Calculated properties

[r2SCAN+rVV10 on rescaled rev-vdW-DF2 geometries] Ta at one Si site 0.3 Å deep in the Si-terminated C49-TiSi₂(021) slab, a<c<b cell choice (remark: the same calculation in rev-vdW-DF2 missed its lab check on pure metals; the real surface would probably be partly covered by its own adatoms): substitution energy (Ta taken from solid Ta, Si returned to solid Si) = 2.02 eV, segregation energy (from the like site 5.1 Å deep, negative if this site is favored) = -0.32 eV
[DFT-r2SCAN] monoclinic hafnium(IV) oxide (P2₁/c, no. 14), hydrogen in an interstitial position neighboring substitutional sulfur on the oxygen site (Hᵢ–S_O), on O bonded to 3 Hf at 2.08 Å on average, magnetization 0 μB per cell at charge +1 and 1 μB per cell at charge 0 (remark: one charge is never the lowest (negative U); the host also self-traps holes; such values missed their lab check): emission width at 0 K (hole capture at charge 0) = 0.51 eV